First-principles data

| formula | symmetry | functional | remark | energy of mixing from NiSn2 and NiIn2 in the Fm-3m structure [meV/atom] |
|---|---|---|---|---|
| Ni4In5Sn3 | P-43m | HSE06 hybrid DFT | doubtful | -30.19 |